First-principles data

Calculations on PtPdBa8P2 (C2/m) with optB88-vdW yield a calculated Eg of 0.0 eV.
Calculations on InScO2 (P63/mmc) with DFT-HSE06 yield a calculated Eg of 0.3 eV.
Calculations on AlCuNi2 (I4/mmm) (+1% equibiaxial strain in (001), other strain components zero) with DFT-HSE06 (remark: without LO-TO splitting) yield a top zone-centre optical mode of 305 cm^-1.
In the lab, AlSb (sphalerite, F-43m) shows a band gap of 1.6 eV (298 K). With DFT-PBEsol, we obtain for wurtzite AlSb a calculated Eg of 1.0 eV.